Calculations on tetragonal Zr4CrFe3 (space group P4/mmm) with PBEsol+DMFT yield a largest lasting magnetic moment of any d shell in the paramagnetic regime of 1.556 Bohr magnetons, a highest instantaneous on-site magnetic moment of the d electrons of 2.481 Bohr magnetons and a mass enhancement m*/m of 2.026.

Calculations on trigonal Al4NP2As (space group P3m1) with HSE06 hybrid DFT yield a calculated E_g^dir of 0.510 eV.

With HSE06 hybrid DFT, we obtain for hexagonal BaSe (space group P6_3mc) a calculated E_g^dir of 3.111 eV. In experiments on BaSe (phase not stated), the smallest direct gap is 3.66 eV (2 K, at X).

Calculations on rhombohedral Sc3C2 (space group R-3m) with MACE-MPA-0 (machine-learned potential) yield a C44 of 1.78 GPa and a Voigt-Reuss-Hill Poisson ratio ν_VRH of 0.368.

With r2SCAN meta-GGA, we obtain for monoclinic Nb3VPt4Si4 (space group Pm) a mean distance d_avg of the 13 nearest atoms from the V site of 2.879 Å.

With LDA (VWN), we obtain for Ti6ZnGa (space group Pm-3) a calculated band-gap energy of 0.00 eV.

Calculations on W2SnS6 (space group P3m1) with r²SCAN+D3(BJ) yield a cell volume per atom of 19.4 A^3/atom.

Calculations on La2MnZnAs2S2 (space group P-4m2) with BLYP yield a largest single-site spin moment (m_max) of 3.644 Bohr magnetons.

With r²SCAN+D3(BJ), we obtain for C4H3F2N (space group Pbca) (at 2 GPa) a m_e* of 0.64 mₑ.

With PET-OMAD-S (machine-learned potential), we obtain for monoclinic ReSnTeS2Se (space group Cm) (+1.5% biaxial strain in the (010) plane) a cell volume per atom of 24.2 A^3/atom.

Calculations on hexagonal SrCoCu4 (space group P-6m2) with PET-OMat-S (machine-learned potential) yield a cell volume per atom of 15.6 A^3/atom.

With HSE06 hybrid DFT, we obtain for monoclinic Fe2Te3O12 (space group P2_1/c) (remark: not the ground state) a m_e* of 1.33 mₑ.

Calculations on MnIn12 (space group Im-3) (at 3 GPa) with DFT (PBEsol) yield a magnetization M of 0.21 μB/atom.

Calculations on orthorhombic RhPS (space group Pmn2_1) with HSE06 hybrid DFT yield a calculated E_g^dir of 1.780 eV.

Calculations on monoclinic Fe2Co2Ni5 (space group C2/m) with MEAM (force field) yield a min. optical phonon freq. at Γ (imag. as negative) of 170.0 cm⁻¹.

Calculations on Ta5AgIn4 (space group P4/mmm) with SOGGA yield a calculated band-gap energy of 0.00 eV.